Computed values

Crystal; Symmetry; Method; Result
Cu2MgSiTeSe3; Cm; r2SCAN shifted to the HSE06 gap; "refractive index at 589 nm (along b) 2.89; refractive index at 589 nm (along a) 2.99; refractive index at 589 nm (perpendicular to the ab plane) 3.18"
InGeO3; C2/c; r2SCAN shifted to the HSE06 gap; "refractive index at 589 nm (at 9° from a) 2.14; refractive index at 589 nm (along b) 2.14; refractive index at 589 nm (nearly perpendicular to the ab plane) 2.18"
NiHCl4; P-1; r2SCAN+U+rVV10 shifted to the HSE06 gap; "refractive index at 589 nm (at 36° from b) 1.77; refractive index at 589 nm (at 40° from a) 1.81; refractive index at 589 nm (nearly perpendicular to the ab plane) 2.43"
Cu3Mo2O10; P21/c; r2SCAN shifted to the HSE06 gap; "refractive index at 589 nm (at 22° from c) 2.19; refractive index at 589 nm (along b) 2.41; refractive index at 589 nm (at 20° from a) 2.51"
PbVF5; I4/m; r2SCAN+U shifted to the HSE06 gap; "refractive index at 589 nm (across c) 1.68; refractive index at 589 nm (along c) 1.72"
KAcPdO3; C2/m; r2SCAN shifted to the HSE06 gap; "refractive index at 589 nm (at 4° from c) 2.01; refractive index at 589 nm (nearly perpendicular to the bc plane) 2.29; refractive index at 589 nm (along b) 2.42"
KBeAs; Pnma; r2SCAN shifted to the HSE06 gap; "refractive index at 589 nm (along a) 2.43; refractive index at 589 nm (along b) 3.04; refractive index at 589 nm (along c) 2.62"
KBaI3; Cmcm; r2SCAN+rVV10 shifted to the HSE06 gap; "refractive index at 589 nm (along a) 1.88; refractive index at 589 nm (along b) 1.88; refractive index at 589 nm (along c) 1.87"